{"formula": "interstitial F at the Si-terminated NiSi2(111)/N-terminated TiN(111) coincidence interface", "case": "preferred site, area per solute 0.88 nm², surface cell ratio 7:12, relative rotation 10.9°, residual TiN strain -2.8% / -2.8%", "xc": "r²SCAN", "remark": "an idealized interface, with no sites tried inside the TiN", "smallest F-Si spacing around the F solute [Å]": 1.65, "atoms-in-molecules (AIM) charge of the F solute atom [e]": -0.91, "Voronoi volume VV of solute F [Å³]": 14.4}